{"compound": "Ga2GeTe4", "space_group": "P1", "method": "r²SCAN+rVV10", "heat of formation [eV/atom]": -0.28}
{"compound": "CrTmGe", "space_group": "P4/nmm", "method": "DFT-r2SCAN", "heat of formation [eV/atom]": -0.65}
{"compound": "CaBr2F8", "space_group": "I422", "method": "r²SCAN+rVV10", "heat of formation [eV/atom]": -1.84}
{"compound": "Mg2La2Te5", "space_group": "Cmc21", "method": "r²SCAN+rVV10", "heat of formation [eV/atom]": -1.46}
{"compound": "V2CsCTe2", "space_group": "P4/mmm", "method": "DFT-r2SCAN", "heat of formation [eV/atom]": -0.58}
{"compound": "Ga2AgAs", "space_group": "P1", "method": "r²SCAN+rVV10", "heat of formation [eV/atom]": -0.19}
{"compound": "Ga3Co4Fe", "space_group": "P4/mmm", "method": "DFT-r2SCAN", "heat of formation [eV/atom]": -0.20}
{"compound": "CuBa2Se3", "space_group": "P4/mmm", "method": "DFT-r2SCAN", "heat of formation [eV/atom]": -1.64}
{"compound": "InCu2BiTe4", "space_group": "I-4", "method": "r²SCAN+rVV10", "heat of formation [eV/atom]": -0.17}
{"compound": "IrLaBaLiO6", "space_group": "F-43m", "method": "DFT-r2SCAN", "heat of formation [eV/atom]": -2.30}
{"compound": "NiMnCrNbTi", "space_group": "P1", "method": "DFT-r2SCAN", "heat of formation [eV/atom]": -0.11}
{"compound": "HfO4C", "space_group": "P-6m2", "method": "r²SCAN+rVV10", "heat of formation [eV/atom]": -2.45}
{"compound": "In3Lu2P5", "space_group": "P3m1", "system": "no spin", "method": "r²SCAN+rVV10", "heat of formation [eV/atom]": -0.69}
{"compound": "Ba2La4CuPtO10", "space_group": "Cmmm", "method": "r²SCAN+U", "heat of formation [eV/atom]": -2.97}
{"compound": "Rh6MnSc4Si6", "space_group": "Im-3m", "method": "DFT-r2SCAN", "heat of formation [eV/atom]": -1.02}
{"compound": "MgSi3", "space_group": "R-3m", "method": "DFT-r2SCAN", "heat of formation [eV/atom]": 0.09}
{"compound": "Cu2Ag2O3", "space_group": "I41/amd", "method": "r²SCAN+U", "heat of formation [eV/atom]": -0.55}
{"compound": "Au6Sb", "space_group": "R-3", "system": "no spin", "method": "r²SCAN+rVV10", "heat of formation [eV/atom]": 0.07}
{"compound": "W2S5", "space_group": "C2/c", "method": "r²SCAN+rVV10", "heat of formation [eV/atom]": -0.43}
{"compound": "TaTiN3", "space_group": "R3c", "method": "r²SCANh", "heat of formation [eV/atom]": -1.37}
{"compound": "Hg3TlO2F3", "space_group": "P63mc", "method": "r²SCAN+rVV10", "heat of formation [eV/atom]": -1.12}
{"compound": "CuPtHf", "space_group": "Cmcm", "method": "DFT-r2SCAN", "heat of formation [eV/atom]": -0.84}
{"compound": "MoSiO5", "space_group": "P4/n", "method": "r²SCAN+rVV10", "heat of formation [eV/atom]": -2.48}
{"compound": "Ta2O2N", "space_group": "P1", "method": "DFT-r2SCAN", "heat of formation [eV/atom]": -2.23}
{"compound": "ordered AlTe0.5S2.5", "space_group": "Pmc21", "method": "r²SCAN+rVV10", "heat of formation [eV/atom]": -0.63}
{"compound": "SrCoO2F", "space_group": "P21/m", "method": "r²SCAN+U", "heat of formation [eV/atom]": -2.49}
{"compound": "BeHg3S4", "space_group": "P31", "method": "r²SCAN+rVV10", "heat of formation [eV/atom]": -0.42}
{"compound": "Ni4HfAs4", "space_group": "Pm", "method": "r²SCAN+rVV10", "heat of formation [eV/atom]": -0.42}
{"compound": "NbMg", "space_group": "Cmme", "method": "DFT-r2SCAN", "heat of formation [eV/atom]": 0.05}
{"compound": "ZnFeInO4", "space_group": "R3m", "method": "r²SCAN+U", "heat of formation [eV/atom]": -1.78}
{"compound": "Pt3AlO2", "space_group": "R-3m", "method": "DFT-r2SCAN", "heat of formation [eV/atom]": -1.40}
{"compound": "ScCaCF", "space_group": "P4/nmm", "method": "DFT-r2SCAN", "heat of formation [eV/atom]": -1.75}